formula & symmetry & system & functional & remark & result & experiment \\
\hline
rhombohedral aluminum carbide & R-3m, No. 166 & Re-for-Al substitution (4-fold site), 1 out of 28 & r2SCAN & - & calculated max. energy gap near E_F 0.982 eV; calculated ε(lowest unoccupied) − ε(highest occupied) 0.759 eV & undoped Al4C3 (R-3m): band gap 3.0 eV (approximate value) \\
CoPd9Cu2 & P4/mmm & neutral Pd-on-Cu antisite, 48-atom cell & r2SCAN & not the ground state & DOS within ~0.4 eV of E_F 0.965 states/eV per atom; spin polarisation of the electronic states near the Fermi level -22.43 %; highest spin magnetic moment among all atomic sites 2.365 μB & - \\
InPd4Y5(101) slab & P4/mmm, No. 123 & 10.3 Å thick & rev-vdW-DF2 & doubtful: it includes the strain energy of another functional's geometry & specific surface energy 1.6 J/m2 & - \\
β-Mn-type Co2Mo3N & - & neutral vacant N site, 24-atom cell, chemical potentials of the pure elements & optB88-vdW & doubtful: it includes the strain energy of another functional's geometry & E_f 2.1 eV & - \\